Simulation summary

amorphous In-Ga-Zn oxide (In:Ga:Zn = 2:3:1), O atom (bonded to 1 In and 2 Ga; 3.81 Å from the defect) at an O vacancy (charge 0; the missing O was bonded to 1 In and 2 Ga; nearest metals Ga at 1.6 Å, In at 1.7 Å, Ga at 2.2 Å, Zn at 2.9 Å and In at 3.1 Å) / r²SCAN (remark: such values missed their lab check; a learned potential made the glass) / ¹⁷O quadrupole coupling C_Q (eQV_zz/h): 4.63 MHz / asymmetry parameter η of the electric field gradient tensor: 0.54